Calculated properties

[G₀W₀@r2SCAN + r2SCAN relaxation energies] zinc-blende AlAs, P_Al defect (remark: not converged with the cell's size; not checked against measurements): transition level above valence band (+2/+1) = 0.93 eV, transition level above valence band (+1/0) = 1.38 eV, transition level above valence band (0/-1) = 2.17 eV
[r2SCAN-D4//ωB97X-D3(BJ)] gas-phase dissociative electron attachment e⁻ + AuMe(PF3) → Au(PF3)⁻ + CH3 (remark: not checked against measurements): thermochemical threshold energy at 0 K = 1.06 eV
[r²SCAN] tetragonal HfSiO4 in I4_1/amd, no. 141, Si_Hf–H_i pair, charge +1, C1 symmetry, atom: the defect's H, with 1 O as neighbours: on-site force constant (stiffest axis, with all other atoms held) = 34.1 eV/Å², on-site force constant (middle axis, with all other atoms held) = 5.17 eV/Å², on-site force constant (softest axis, with all other atoms held) = 1.72 eV/Å², harmonic zero-point energy with H less that with D = 86 meV
[transition-state theory on optB88-vdW//r2SCAN+rVV10] clean Ru(0001) surface, reaction [C2F3O2]* + Hf(NMe2)4 → NMe2* + [C2F3O2]Hf(NMe2)3* (Hf(NMe2)4 = tetrakis(dimethylamido)hafnium) at a full inhibitor layer of CF3COOH (bound by CF3COOH → C2O2F3* + ½ H2; 6.3 per nm²), less one molecule per cell,, at a gas pressure of 10 Pa, in a 1.57 nm² simulation cell (remark: not checked against measurements; from a constrained structure, not a true saddle; the adsorbed precursor is ionized, so this holds only at about one per cell; with estimated vibrations): log10 of the net rate per site in s⁻¹, ignoring competing reactions (150 °C) = -14.2, log10 of the net rate per site in s⁻¹, ignoring competing reactions (250 °C) = -12.8, log10 of the net rate per site in s⁻¹, ignoring competing reactions (350 °C) = -11.8
[PBEsol with a finer k-mesh on r2SCAN+rVV10 geometries] short-circuited capacitor of tetragonal P4mm BaTiO3(001) with Ni-terminated NiAl(001) electrodes, 17 cation layers, TiO2-terminated, CsCl-type NiAl strained to match the film, abrupt interfaces, single domain (remark: the same calculation in HSE06 missed its lab check; carriers spilled into the film in r2SCAN+rVV10, so barriers and fields reflect a pinned band edge, not the interface): electron barrier (interface that the polarization points away from) = 0.11 eV, electron barrier (interface that the polarization points toward) = -0.22 eV, hole barrier (interface that the polarization points away from) = 1.70 eV, hole barrier (interface that the polarization points toward) = 2.03 eV
[ωB97M-V//r2SCAN+rVV10] fluorinated α-Al2O3(0001), with 15.3 F per nm², ligand transfer F* + Hacac → acac* + HF, which hands acac to a top Al atom (originally bonded to 3 O and 3 F), 1.37 nm² cell (remark: r2SCAN+rVV10 missed its lab check on barriers; a higher saddle may lie on the way; a lower path may exist; a surface atom is also pulled from its site; the saddle may be that of another motion): activation barrier (from the adsorbed state) = 1.94 eV, transition-state energy (relative to the separated reactants) = 1.44 eV, reverse barrier (from the adsorbed products) = 0.00 eV
[r²SCAN] hexagonal Zr4Al3 in P6/mmm, no. 191, V_Al defect (remark: not checked against measurements; a lower path may exist): migration volume (along c) = 18.4 Å³, Vineyard attempt frequency (along c) = 930 THz, magnitude of the saddle's imaginary frequency (along c) = 5.2 THz
[r2SCAN+rVV10] (benzene)(1,3-cyclohexadiene)ruthenium adsorbed on amorphous HfO2 with 6.7 OH per nm², adsorbed as the whole molecule, 0.84 per square nanometre (remark: one small patch, and a learned potential made the glass): shortest nonbonded distance from adsorbate H to surface Hf = 2.83 Å, largest change in Ru-C bond length on adsorption = 0.057 Å, largest change in C-C bond length on adsorption = -0.013 Å
[r2SCAN + spin-orbit coupling + Boltzmann transport with a constant mean free path] orthorhombic Ca2Ni3Ge2 in Pmma, no. 51, r²SCAN geometry, b < c < a setting (remark: the same calculation in r2SCAN missed its lab check; so anisotropic that a polycrystal's value can lie far from the mean): apparent carrier density from the size of the mean Hall coefficient at 295 K = 2.93 ×10²² cm⁻³, Hall mobility at 295 K per nm of mean free path = 1.05 cm²/(V s)
[RPBE + defect scattering theory] monoclinic CuAl in C2/m, no. 12, Mg_Cu defect, Wyckoff position 2a of Cu, monoclinic cell with β = 125° (remark: not checked against measurements; may not be converged with the cell's size): residual resistivity in the dilute limit (averaged over directions) = 2.26 μΩ cm per at.%
[ωB97M-V/SMD//B3LYP-D4] Ge-Sn bond oxidation in an aqueous medium with H2O2 as the oxidizing agent (GeSn represented by a GeH3-SnH3 cluster), one-step oxidation, [etchant] = 1 M, 3 extra explicit H2O (remark: this method missed its lab check): electronic energy of the reactant complex relative to the separated reactants = -20.5 kJ/mol, electronic energy of the transition state relative to the separated reactants (Ge-O forms, Sn-O forms, Ge-Sn breaks and O-O breaks) = 108.6 kJ/mol, electronic energy of the product complex relative to the separated reactants = -365.4 kJ/mol
[DFT-LDA] B1 MgO with 6 substitutional Be on the Mg sublattice per 16-formula-unit supercell, lowest-energy configuration found, zero stress (remark: not checked against measurements; the rock-salt cell is probably only metastable; the rock-salt cell is far from its ideal form): energy relative to 0.625 rock-salt MgO + 0.375 wurtzite BeO = 341.1 meV per formula unit